Formula; System; Theory; Remark; Adsorption energy (negative if bound) [eV]; Change in adsorption energy from the clean surface (positive if weaker) [eV]
atomic I adsorbed on Ru/Si-terminated CsCl-type RuSi(110) precovered with 2.1 tmm per nm²; 0.97 nm² cell, tmm: trimethylenemethane; r2SCAN+rVV10//rev-vdW-DF2; the same calculation in rev-vdW-DF2 missed its lab check on clean surfaces; -2.82; -0.04